Simulation summary

La2Pd3AlSi4 (P-4m2, no. 115) by r2SCAN+SOC -> density of states within about 0.4 eV of the Fermi energy 0.316 states/eV per atom
Hf6FeNi (C2/m), neutral H interstitial, 32-atom cell by DFT-PBEsol -> density of states within about 0.4 eV of the Fermi energy 0.982 states/eV per atom
Ba6IrPtAu2 (R3, no. 146), Hg_Au defect (site 2 of 2), 25% Hg by r2SCAN+rVV10+SOC -> density of states within about 0.4 eV of the Fermi energy 0.636 states/eV per atom
Y2TiPd9 (P4/mmm, no. 123), Pd_Y× defect, 24-atom cell by DFT-HSE06 -> density of states within about 0.4 eV of the Fermi energy 0.317 states/eV per atom
scandium monotelluride (ScTe) (P6_3/mmc, no. 194) by DFT-HSE06 -> density of states within about 0.4 eV of the Fermi energy 0.507 states/eV per atom
Hf6Zn5CoN2 (R-3m, no. 166), far pair by DFT-r2SCAN -> density of states within about 0.4 eV of the Fermi energy 0.502 states/eV per atom, energy change ΔE on forming the pair from isolated defects -0.158 eV
HfTaPtS6 (Cm, no. 8) by DFT (LDA) -> density of states within about 0.4 eV of the Fermi energy 0.412 states/eV per atom
Y3PtAl3Si2 (P-62m), neutral Y vacancy, 27-atom cell by DFT-PBEsol -> density of states within about 0.4 eV of the Fermi energy 0.333 states/eV per atom